Within MACE-MPA-0 (machine-learned potential), thallium lead iodide (TlPbI3) (space group Cmcm) is found to have an enthalpy of formation of -0.82 eV atom⁻¹.

Within r²SCAN, calcium cobalt copper oxide (Ca2CoCuO4) (space group Immm) (Immm order with 50% unlike pairs) is found to have an enthalpy of formation of -1.98 eV atom⁻¹.

barium calcium vanadium oxide (BaCaV2O7) (space group C2) was studied in GGA-PBEsol, where its enthalpy of formation equals -2.82 eV atom⁻¹.

intermetallic Au3InSn3Bi (space group Pmmm) was studied in GGA-PBEsol, where its enthalpy of formation equals -0.07 eV atom⁻¹.

Within GGA-PBEsol, magnesium lead tin selenide (Mg2PbSnSe4) (space group P2/m) is found to have an enthalpy of formation of -0.83 eV atom⁻¹.

Within r²SCAN, beryllium zinc lead arsenide (BeZnPb2As4) (space group Ama2) is found to have an enthalpy of formation of -0.10 eV atom⁻¹.

Within vdW-DF2, ordered TiVS0.5Se3.5 (space group P3m1) (remark: doubtful: it includes the strain energy of another functional's geometry) is found to have an enthalpy of formation of -0.81 eV atom⁻¹.

barium copper arsenide (BaCu2As2) (space group P4/nmm) was studied in r2SCAN-L (remark: doubtful: it includes the strain energy of another functional's geometry), where its enthalpy of formation equals -0.57 eV atom⁻¹.

ordered Mg0.5Hg0.25Cd0.25Se (space group P31m) was studied in r²SCAN, where its enthalpy of formation equals -0.97 eV atom⁻¹.

ZrNbFe2Ir2Ga2 (space group P-4m2) was studied in GGA-PBEsol, where its enthalpy of formation equals -0.47 eV atom⁻¹.

Within LDA, lead tin cadmium sulfide (Pb3Sn2CdS6) (space group C2/m) (remark: doubtful: it includes the strain energy of another functional's geometry) is found to have an enthalpy of formation of -0.57 eV atom⁻¹.

Within vdW-DF, barium indium oxide (BaIn2O4) (space group P21/m) (remark: doubtful: it includes the strain energy of another functional's geometry) is found to have an enthalpy of formation of -2.01 eV atom⁻¹.